Calculated properties

formula & symmetry & case & functional & total magnetic moment per atom [μB/atom] \\
\hline
CrCo3 & Pm-3m & - & vdW-DF2 & 0.00 \\
Fr2Ni3S4 & Fmmm & (110) surface, 7.6 Å film & DFT-PBEsol & 0.15 \\